{"compound": "orthorhombic CuPtIrS₄", "space_group": "Imma, no. 74", "method": "r2SCAN", "nearest neighbours (Cu–S) [Å]": 2.31, "nearest neighbours (Ir–S) [Å]": 2.37, "nearest neighbours (Pt–S) [Å]": 2.39}
{"compound": "monoclinic Rb₃NpBr₆", "space_group": "P2₁/c, no. 14", "method": "r2SCAN+U", "energy above hull [meV/atom]": 19, "density [g/cm³]": 3.94}
{"compound": "orthorhombic Ca₃Pd₂Bi₃", "space_group": "Cmcm, no. 63", "method": "r2SCAN+rVV10", "states at Fermi level with spin-orbit coupling [per eV per atom]": 0.28}
{"compound": "cubic Pt₇In", "space_group": "Fm3̄m, no. 225", "method": "r2SCAN", "formation energy [eV per atom]": -0.21}
{"compound": "tetragonal CaLa₄Au₅", "space_group": "P4/mmm, no. 123", "method": "r2SCAN", "mean Bader charge (Ca) [e]": 1.39, "mean Bader charge (La) [e]": 1.50, "mean Bader charge (Au) [e]": -1.48}
{"compound": "monoclinic TaCrSi₄", "space_group": "C2/m, no. 12", "method": "r2SCAN", "states at the Fermi level [per eV per atom]": 0.31}
{"compound": "InCrTe2", "space_group": "P-3m1", "method": "r2SCAN+rVV10", "electrons per atom (filled shells, In 5s)": 1.8, "band centre from the Fermi level (filled shells, In 5s) [eV]": -4.03, "electrons per atom (filled shells, In 5p)": 1.2, "electrons per atom (filled shells, Cr 3d)": 4.8, "band centre from the Fermi level (filled shells, Cr 3d) [eV]": -2.46, "electrons per atom (filled shells, Te 5s)": 1.8}
{"compound": "Cs2HfI6", "space_group": "Fm-3m", "method": "HSE06", "computed band gap [eV]": 3.03}
{"compound": "C17H14ClNO5", "space_group": "P-1", "method": "r2SCAN+rVV10", "electron effective mass [electron masses]": 42.00}
{"compound": "FeAu5", "space_group": "C2/m", "method": "r2SCAN", "electrons per atom (filled shells, Fe 3d)": 6.5, "band centre from the Fermi level (filled shells, Fe 3d) [eV]": -3.23, "electrons per atom (filled shells, Au 5d)": 9.7, "band centre from the Fermi level (filled shells, Au 5d) [eV]": -4.50}
{"compound": "NaLiCu2Cl4", "space_group": "I-42m", "method": "r2SCAN", "field gradient Vzz (Cl) [×10²¹ V/m²]": 6.78, "field gradient's asymmetry (Cl)": 0.83, "quadrupole coupling size (Cl) [MHz]": 13.4, "highest NQR line (Cl) [MHz]": 7.42}
{"compound": "TiRh2Zn", "space_group": "P4/mmm", "method": "r2SCAN", "nearest neighbours (Rh–Zn) [Å]": 2.62, "nearest neighbours (Ti–Rh) [Å]": 2.62}